Computed values

[hybrid DFT (HSE06)] CaGa2Sb2O7 (R32, No. 155) (remark: or more): electron mass in HSE06, in the heaviest direction = 50 mₑ
[hybrid DFT (HSE06)] Sn5O2(PO4)2 (P-1) (remark: or more): electron mass in HSE06, in the heaviest direction = 50 mₑ